rhombohedral TaNb5C3 (space group R3), neutral Ta vacancy (VTa), 36-atom simulation cell, with respect to the elemental phases by DFT (PBEsol) → defect formation enthalpy ΔHf 5.32 eV
orthorhombic La2Au3Al4Si2 (space group Cmmm), neutral La self-interstitial (La_i), 33-atom simulation cell, with respect to the elemental phases by MACE-MPA-0 (machine-learned potential) → defect formation enthalpy ΔHf 1.88 eV
hexagonal Ti3Nb2Ge3 (space group P63/mcm), neutral Nb-on-Ge antisite defect (NbGe), 32-atom simulation cell, with respect to the elemental phases by hybrid DFT (HSE06) (remark: doubtful: it includes the strain energy of another functional's geometry) → defect formation enthalpy ΔHf 3.07 eV
tetragonal TaNb2Si2 (space group P4/mbm), neutral Ta vacancy (VTa), 30-atom simulation cell, with respect to the elemental phases by hybrid DFT (HSE06) (remark: doubtful: it includes the strain energy of another functional's geometry) → defect formation enthalpy ΔHf 2.41 eV
MgZn5S5Te (space group P3m1), neutral S vacancy (site 1 of 5), 48-atom cell, from the pure elements by DFT (PBEsol) → defect formation enthalpy ΔHf 3.74 eV
hexagonal Nb2NiAl3 (space group P63/mmc), neutral Al-on-Ni antisite defect (AlNi), 36-atom simulation cell, with respect to the elemental phases by DFT (PBEsol) → defect formation enthalpy ΔHf 1.04 eV
hexagonal Au2Ga2Sb (space group P63/mmc), neutral Sb-on-Au antisite defect (SbAu), 30-atom simulation cell, with respect to the elemental phases by r2SCAN+SOC → defect formation enthalpy ΔHf 0.96 eV
MgS (space group Pmmn), neutral S vacancy (site 1 of 2), 72-atom cell, S-rich by DFT-LDA (remark: doubtful: it includes the strain energy of another functional's geometry) → defect formation enthalpy ΔHf 4.51 eV
tetragonal Na6S2O9 (space group I4/mmm), neutral S vacancy (VS), 34-atom simulation cell, with respect to the elemental phases by MS-B86bl (remark: doubtful: it includes the strain energy of another functional's geometry) → defect formation enthalpy ΔHf 13.14 eV
triclinic CaCuW2O8 (space group P-1), neutral O vacancy (VO) (site 3 of 4), 36-atom simulation cell, with respect to the elemental phases by DFT (PBEsol) → defect formation enthalpy ΔHf 3.01 eV
monoclinic GaAlPSb (space group Pm), neutral Sb-on-P antisite defect (SbP) (site 3 of 3), 24-atom simulation cell, with respect to the elemental phases by SevenNet-l3i5+D3(BJ) (machine-learned potential) → defect formation enthalpy ΔHf 1.16 eV
trigonal Ag2Cu (space group P-3m1), neutral Ag-on-Cu antisite defect (AgCu) (12-fold site), supercell of 36 atoms, under copper-rich conditions by r2SCAN+SOC (remark: doubtful: it includes the strain energy of another functional's geometry) → defect formation enthalpy ΔHf -0.25 eV
triclinic Sr3In7Ga4 (space group P-1), neutral In vacancy (VIn) (4-fold site), 28-atom simulation cell, with respect to the elemental phases by optB88-vdW (remark: doubtful: it includes the strain energy of another functional's geometry) → defect formation enthalpy ΔHf 0.36 eV
WTi2SiC4 (space group Pm), neutral W vacancy (site 2 of 2), 32-atom cell, from the pure elements by DFT (r2SCAN) → defect formation enthalpy ΔHf 3.25 eV
Sc6O5 (space group C2/m), neutral O vacancy (site 3 of 3), 33-atom cell, O-rich by MACE-MPA-0 (machine-learned potential) → defect formation enthalpy ΔHf 6.08 eV
La2AsSe (space group P4/mmm), neutral La vacancy (next to 2 As and 4 Se), 32-atom cell, from the pure elements by DFT-LDA (remark: doubtful: it includes the strain energy of another functional's geometry) → defect formation enthalpy ΔHf 3.46 eV